Computed values

PET-OMat-S (machine-learned potential) run on ordered Mg₀.₅Zn₀.₅O [P3m1] finished: mean atomic volume = 12.3 Å³/atom
PBEsol run on EuPd₂Si₂ [I4/mmm] finished: mean atomic volume = 17.2 Å³/atom
CHGNet 0.3.0 (machine-learned potential) run on TiMo₅ [P4/mmm] finished: mean atomic volume = 15.9 Å³/atom
SevenNet-l3i5 (machine-learned potential) run on TiNbO4 [Pmn21], +2.4% biaxial strain in the (100) plane finished: mean atomic volume = 11.8 Å³/atom